Simulation summary

When intermediate IM2 in the attack of HCl on Ge(OH)2F-OGe(OH)3 (a molecular model of GeO2) leading to Ge–O cleavage in water (3 further explicit waters, etchant at 1 mol/L, its parts already together, associative path; at this point: adduct) is calculated with ωB97M-V/SMD//B3LYP-D4, the Ge–O(leaving group) Wiberg bond index is 0.41, the IAO charge on the central Ge atom is 1.63 e, the leaving O atom charge (IAO) is -0.80 e and the Ge-Cl WBO (newly formed bond) is 0.82.

When the second intermediate in the aqueous cleavage of the Ge-O bond of Ge(OH)3-OGe(OH)3 (a cluster model of GeO2) by HF with H3O⁺ (3 further explicit waters, etchant at 1 mol/L, its parts already together, associative path; at this point: adduct) is calculated with ωB97M-V/SMD//B3LYP-D4, the Ge–O(leaving group) Wiberg bond index is 0.39, the IAO charge on the central Ge atom is 1.80 e, the leaving O atom charge (IAO) is -0.80 e and the Ge-F WBO (newly formed bond) is 0.54.

We ran ωB97M-V/SMD//B3LYP-D4 on the second transition state for Ge–O bond breaking in GeO2 wet etching by aqueous HF with H3O⁺ (cluster model GeCl(OH)2-OGeH3) (3 further explicit waters, etchant at 1 mol/L, its parts already together, associative path; at this point: H transfer) and found that its Ge–O(leaving group) Wiberg bond index is 0.64, its IAO charge on the central Ge atom is 1.65 e and its leaving O atom charge (IAO) is -0.83 e.

When the second transition state in the aqueous cleavage of the Ge-O bond of GeF3-OSiH3 (a cluster model of SiGe's oxide) by OH⁻ (3 further explicit waters, etchant at 1 mol/L, associative path; at this point: Ge-O forms) is calculated with ωB97M-V/SMD//B3LYP-D4, the Ge–O(leaving group) Wiberg bond index is 0.70, the IAO charge on the central Ge atom is 1.83 e, the leaving O atom charge (IAO) is -0.98 e and the WBI of the forming Ge–O bond is 0.06.

When the first intermediate in the aqueous cleavage of the Ge-O bond of GeH2(SiH3)-OH (a cluster model of SiGe) by F⁻ (3 further explicit waters, etchant at 1 mol/L, associative path; at this point: adduct) is calculated with ωB97M-V/SMD//B3LYP-D4, the Ge–O(leaving group) Wiberg bond index is 0.54, the IAO charge on the central Ge atom is 0.67 e, the leaving O atom charge (IAO) is -0.90 e and the Ge-F WBO (newly formed bond) is 0.24.

We ran ωB97M-V/SMD//B3LYP-D4 on the second transition state in the aqueous cleavage of the Ge-O bond of GeF3-OGe(OH)3 (a cluster model of GeO2) by H3PO4 (3 further explicit waters, etchant at 1 mol/L, associative path; at this point: Ge-O forms) and found that its Ge–O(leaving group) Wiberg bond index is 0.73, its IAO charge on the central Ge atom is 1.87 e, its leaving O atom charge (IAO) is -0.93 e and its WBI of the forming Ge–O bond is 0.04.

We ran ωB97M-V/SMD//B3LYP-D4 on the second transition state in the aqueous cleavage of the Ge-O bond of Ge(OH)3-OSi(OH)3 (a cluster model of SiGe's oxide) by H3PO4 (3 further explicit waters, etchant at 1 mol/L, associative path; at this point: H transfer) and found that its Ge–O(leaving group) Wiberg bond index is 0.41, its IAO charge on the central Ge atom is 1.75 e and its leaving O atom charge (IAO) is -0.90 e.

When the first intermediate in the aqueous cleavage of the Ge-O bond of GeF3-OGe(OH)3 (a cluster model of GeO2) by F⁻ (3 further explicit waters, etchant at 1 mol/L, associative path; at this point: adduct) is calculated with ωB97M-V/SMD//B3LYP-D4, the Ge–O(leaving group) Wiberg bond index is 0.75, the IAO charge on the central Ge atom is 1.91 e and the leaving O atom charge (IAO) is -0.94 e.